{"formula": "monoclinic ZrO₂(-111) hydroxylated to 4.5 bridged OH groups/nm²", "case": "C atom (bonded to 2 H and 2 C; one of 2 alike) of intact adsorbed tricarbonyl(1,3-cyclohexadiene)ruthenium, coverage 0.75 per nm²", "xc": "PBEsol ΔSCF on r²SCAN+rVV10 geometries", "remark": "its lab check passed, but had no case like this", "C 1s core-level binding energy (CLBE, from the surface's pre-adsorption vacuum level, aligned to one measured peak) [eV]": 290.20}
{"formula": "hydroxylated monoclinic HfO₂(-111) surface (2.3 terminal OH/nm², 2.3 bridging OH/nm²)", "case": "C atom (bonded to 3 H and N; one of 8 alike) of intact adsorbed Sn(NMe2)4, coverage 0.76 per nm²", "xc": "r²SCAN ΔSCF on r²SCAN+rVV10 geometries", "remark": "its lab check passed, but had no case like this; at best metastable, as a reacted form is lower", "C 1s core-level binding energy (CLBE, from the surface's pre-adsorption vacuum level, aligned to one measured peak) [eV]": 290.40}
{"formula": "0.25 ML O(hcp)/Ru(0001)-(2×2)", "case": "C atom (bonded to H and 2 C) of intact adsorbed 2,2,6,6-tetramethyl-3,5-heptanedione (enol), coverage 0.57 per nm²", "xc": "PBEsol ΔSCF on r²SCAN+rVV10 geometries", "remark": "its lab check passed, but had no case like this", "C 1s BE (vs. EF, one-point calibration to experiment) [eV]": 284.13}
{"formula": "α-cristobalite SiO2(101) with 4.9 single silanols per nm²", "case": "C atom (in C3H9O4Si; bonded to 3 H and O) of the adsorbed product of the step O-SiHMe(OEt)* + O3 → O-SiH(OEt)(OOOMe)* (earlier: SiHMe(OEt)2 binds at O-H and loses OEt as EtOH), coverage 0.61 per nm²", "xc": "r²SCAN ΔSCF on r²SCAN+rVV10 geometries", "remark": "its lab check passed, but had no case like this; the product may have lower forms", "C 1s core-level binding energy (CLBE, from the surface's pre-adsorption vacuum level, aligned to one measured peak) [eV]": 291.90}
{"formula": "clean (010) surface of β-Ga₂O₃", "case": "C atom (bonded to 3 H and Si; C-Si 1.85 Å) of intact adsorbed SiMe2(NMe2)2, coverage 0.73 per nm²", "xc": "r²SCAN ΔSCF on r²SCAN+rVV10 geometries", "remark": "its lab check passed, but had no case like this; the surface is metastable, as it has a lower form; at best metastable, as a reacted form is lower", "C 1s core-level binding energy (CLBE, from the surface's pre-adsorption vacuum level, aligned to one measured peak) [eV]": 290.48}
{"formula": "clean 4H-SiC(11-20) surface", "case": "surface C atom (bonded to H and 3 Si; level with the adsorbate-free surface's top heavy atom) beside reacted EtOH (split into C2H5O (on Si) and H (on C)), coverage 0.93 per nm²", "xc": "PBEsol ΔSCF on r²SCAN+rVV10 geometries", "remark": "other products may be lower", "C 1s core-level binding energy (CLBE, from the surface's pre-adsorption vacuum level, aligned to one measured peak) [eV]": 288.96, "XPS chemical shift of C 1s from the substrate component [eV]": 0.86}
{"formula": "pristine NiSi(010) in the Pnma setting with b as the smallest lattice parameter", "case": "C atom (bonded to 3 H and N; one of 8 alike) of intact adsorbed Sn(NMe2)4, coverage 0.44 per nm²", "xc": "RPBE ΔSCF on r²SCAN+rVV10 geometries", "remark": "its lab check passed, but had no case like this; the thin slab distorts; the surface is metastable, as it has a lower form; at best metastable, as a reacted form is lower; a charge-transfer final state, so the main line may lie higher", "C 1s BE (vs. EF, one-point calibration to experiment) [eV]": 285.22}
{"formula": "pristine am-Al₂O₃ surface", "case": "C atom (bonded to 3 H and Al; one of 2 alike) of intact adsorbed AlMe3, coverage 0.90 per nm²", "xc": "r²SCAN ΔSCF on r²SCAN+rVV10 geometries", "remark": "its lab check passed, but had no case like this; one small patch, and a learned potential made the glass; at best metastable, as a reacted form is lower", "C 1s core-level binding energy (CLBE, from the surface's pre-adsorption vacuum level, aligned to one measured peak) [eV]": 288.96}
{"formula": "adsorbate-free Pt(111)", "case": "C atom (bonded to H, 2 C and Hf; one of 5 alike) of intact adsorbed HfCp(NMe2)3, coverage 0.94 per nm²", "xc": "r²SCAN ΔSCF on r²SCAN+rVV10 geometries", "remark": "its lab check passed, but had no case like this; the hole is probably overscreened in this small cell; a charge-transfer final state, so the main line may lie higher", "C 1s BE (vs. EF, one-point calibration to experiment) [eV]": 285.16}
{"formula": "adsorbate-free Ir(111)", "case": "C atom (in C7H9; bonded to H and 2 C, and to Ir of the surface; C-C 1.49 to 1.50 Å, C-surface Ir 2.12 Å) of the adsorbed product of the step Ru(EtCp)2 → Ru(EtCp)* + EtCp*, coverage 0.98 per nm²", "xc": "RPBE ΔSCF on r²SCAN+rVV10 geometries", "remark": "its lab check passed, but had no case like this; the product may have lower forms", "C 1s BE (vs. EF, one-point calibration to experiment) [eV]": 283.93}
{"formula": "bare AlN(10-10)", "case": "C atom (in C4H10Al; bonded to 3 H and C; C-C 1.55 Å) of reacted AlEt3 (split into C4H10Al (on Al and N) and C2H5 (on Al)), coverage 1.08 per nm²", "xc": "HSE06 ΔSCF on r²SCAN+rVV10 geometries", "remark": "its lab check passed, but had no case like this; other products may be lower", "C 1s core-level binding energy (CLBE, from the surface's pre-adsorption vacuum level, aligned to one measured peak) [eV]": 289.95}
{"formula": "bare TiO₂ anatase (101) surface", "case": "C atom (bonded to 3 H and Al; one of 2 alike) of intact adsorbed AlMe3, coverage 0.86 per nm²", "xc": "r²SCAN ΔSCF on r²SCAN+rVV10 geometries", "remark": "its lab check passed, but had no case like this", "C 1s core-level binding energy (CLBE, from the surface's pre-adsorption vacuum level, aligned to one measured peak) [eV]": 288.01}